DFT results

Crystal; Symmetry; Case; Functional; Remark; Result
Co3O12P3Sr; Imma; at 300 K; r²SCAN+U; -; "a-axis lattice thermal conductivity of a single 100 nm grain 2.8 W/mK; grain-interior phonon thermal conductivity parallel to b at 100 nm grain size 2.4 W/mK; lattice contribution to the thermal conductivity along c within one grain of size 100 nm 3.5 W/mK"
F2NaNbO2; P21/c; electrons; r²SCAN+SOC; -; "maximum S²σ/τ at 300 K 22 ×10¹⁰ W/(m K² s); maximum S²σ/τ at 600 K 31 ×10¹⁰ W/(m K² s); maximum S²σ/τ at 900 K 37 ×10¹⁰ W/(m K² s)"
vasilite (Pd16S7); -; at 300 K; DFT-r2SCAN; "metallic, and in good metals electrons carry most of the heat; the lattice part leaves out scattering by electrons, so may be too high"; "κel at 300 K from the Wiedemann–Franz relation 3.8 W/mK; phonon thermal conductivity (κph) 1.3 W/mK; monoisotopic lattice thermal conductivity 1.3 W/mK; lattice contribution to the thermal conductivity with 100 nm grains 1.1 W/mK; lattice thermal diffusivity (D_lat) 0.52 mm²/s; ρc_v 2.44 MJ/(m³ K); mode-heat-capacity-weighted average anharmonic linewidth as a percentage of frequency 2.5"
Li6Si2O7 (lithium pyrosilicate); P-421m; -; DFT-r2SCAN; signs depend on the cell's orientation; "ionic contribution to the electro-optic coefficient r41 -0.16 pm/V; ionic contribution to the electro-optic coefficient r63 -0.13 pm/V"
CaF5Sb; P21/c; -; DFT-r2SCAN; -; "frequency ω of the strongest infrared-active mode 243 1/cm; IIR of the strongest band 499 km/mol; total integrated IR intensity 2335 km/mol; highest polar LO phonon frequency 555 1/cm"
Ba6SrZr(BO3)6; R-3; electrons; HSE06+SOC; The electrons are so heavy that they may hop rather than move in bands, which the calculation assumes; "absolute Seebeck coefficient S(T = 300 K) at doping level N = 1e+18 cm⁻³ -748 μV/K; absolute Seebeck coefficient S(T = 300 K) at doping level N = 1e+19 cm⁻³ -550 μV/K; absolute Seebeck coefficient S(T = 300 K) at doping level N = 1e+20 cm⁻³ -353 μV/K; absolute Seebeck coefficient S(T = 300 K) at doping level N = 1e+21 cm⁻³ -163 μV/K"
Ba2SrIn2As4; C2/m; -; r²SCAN+rVV10; -; cV(298 K) 0.244 J/(g K)
YHSe; P-6m2; -; DFT-r2SCAN; -; "C11 179 GPa; C12 50.4 GPa; C13 34.5 GPa; C33 190 GPa; C44 64.7 GPa"
MoO2Sn; P2/c; at 300 K; r²SCAN+U+rVV10; -; "median MFP of heat-carrying phonons 16 nm; median speed of heat-carrying phonons 2.4 km s⁻¹; thermal-conductivity-weighted median phonon lifetime 5.1 ps"
Th(NO3)2(OH)2·2H2O; C2/c; -; r²SCAN+rVV10; -; cV(298 K) 0.618 J/(g K)
AsPSiZn; Cc; -; DFT-r2SCAN; signs depend on the cell's orientation; "piezoelectric charge constant (d11) -0.6 pC/N; piezoelectric charge constant (d12) 0.0 pC/N; piezoelectric charge constant (d13) 0.2 pC/N; piezoelectric charge constant (d15) 0.5 pC/N; piezoelectric charge constant (d24) -0.5 pC/N; piezoelectric charge constant (d26) 0.3 pC/N"
Sr2ScAlS5; Cmc21; -; DFT-r2SCAN; -; "frequency ω of the strongest infrared-active mode 234 1/cm; IIR of the strongest band 662 km/mol; total integrated IR intensity 4248 km/mol; highest polar LO phonon frequency 522 1/cm"